At the r2SCAN meta-GGA level, Cr_C in 4H-SiC (4H polytype, quasi-cubic (k) C site, neutral, 2 unpaired electrons, Cr relaxed off the site, like an interstitial beside a vacancy) shows a Cr displacement from the ideal lattice site of 1.07 Å.